Calculated properties

Within r2SCAN+rVV10, orthorhombic CsGdCuS3 in Cmcm is found to have an enthalpy of formation of -1.49 eV/atom. Within r²SCAN, orthorhombic Ta3Ru in Cmcm is found to have an enthalpy of formation of -0.28 eV/atom. monoclinic Rb3Y2PuO6 in C2/m was studied in r²SCAN, where its enthalpy of formation equals -2.86 eV/atom. Li2TeS3 in P21/c was studied in r²SCAN, where its enthalpy of formation equals -0.80 eV/atom. Within r²SCAN, orthorhombic Sr5Ge4 in Pnma is found to have an enthalpy of formation of -0.66 eV/atom. Within r²SCAN, rhombohedral Hf2MnFe3 in R-3m is found to have an enthalpy of formation of -0.23 eV/atom. trigonal KNaPaI6 in P-31c was studied in r2SCAN+rVV10, where its enthalpy of formation equals -1.34 eV/atom. monoclinic La2HgOsO8 in C2/m was studied in r²SCAN, where its enthalpy of formation equals -2.07 eV/atom. monoclinic Ba3Sb2S7 in C2/c was studied in r2SCAN+rVV10, where its enthalpy of formation equals -1.47 eV/atom. YMg2SnN in P4/mmm was studied in r²SCAN, where its enthalpy of formation equals -0.89 eV/atom. Within r²SCAN, K2CuCdF6 in P4/mmm is found to have an enthalpy of formation of -2.51 eV/atom. Ba2Ca2Au3 in C2/m was studied in r²SCAN, where its enthalpy of formation equals -0.67 eV/atom. hexagonal YNi2Sb in P6_3/mmc was studied in r²SCAN, where its enthalpy of formation equals -0.61 eV/atom. La2Pd2Pt5Sb in P4/mbm was studied in r²SCAN, where its enthalpy of formation equals -0.86 eV/atom. monoclinic Na4Pt3RhO8 in C2/m was studied in r²SCAN, where its enthalpy of formation equals -1.13 eV/atom. BaPtSn2Si in I4mm was studied in r²SCAN, where its enthalpy of formation equals -0.68 eV/atom. Within r²SCAN, trigonal PuCoSbH in P3m1 is found to have an enthalpy of formation of -0.54 eV/atom. Within r²SCAN, Sr2Ni3PdSn4 in P-4m2 is found to have an enthalpy of formation of -0.48 eV/atom. Within r2SCAN+rVV10, orthorhombic NiSeCl in Pmmn is found to have an enthalpy of formation of -0.62 eV/atom. Mg3Ni2Ga3 in Cmcm was studied in r²SCAN, where its enthalpy of formation equals -0.28 eV/atom. C13H13Cl4N2OSb in P-1 was studied in r2SCAN+rVV10, where its enthalpy of formation equals -0.28 eV/atom. Na7Ba14CaN6 in R-3c was studied in r2SCAN+rVV10, where its enthalpy of formation equals -0.46 eV/atom. Within r²SCAN, trigonal BaGeRuO6 in P312 is found to have an enthalpy of formation of -1.79 eV/atom. Within r2SCAN+rVV10, K8HBr3Cl4 in R-3m is found to have an enthalpy of formation of -1.91 eV/atom. hexagonal Y2Ir7B3 in P6/mmm was studied in r²SCAN, where its enthalpy of formation equals -0.66 eV/atom. Au6InAl3 in P21/m was studied in r²SCAN, where its enthalpy of formation equals -0.28 eV/atom. Within r2SCAN+rVV10, Sr5Si2I2 in Cmce is found to have an enthalpy of formation of -0.97 eV/atom. Within r2SCAN+rVV10, monoclinic C4H12I3O2S2Tl in C2/c is found to have an enthalpy of formation of -0.31 eV/atom. Within r²SCAN, hexagonal BaLa2Ga6 in P6/mmm is found to have an enthalpy of formation of -0.70 eV/atom. Within r²SCAN, PbTcO4Cl in Pmn21 is found to have an enthalpy of formation of -1.51 eV/atom. Within r²SCAN, trigonal Y4ZrSi3 in P-31m is found to have an enthalpy of formation of -0.77 eV/atom. Within r²SCAN, NbV2Pt in Ama2 is found to have an enthalpy of formation of -0.46 eV/atom.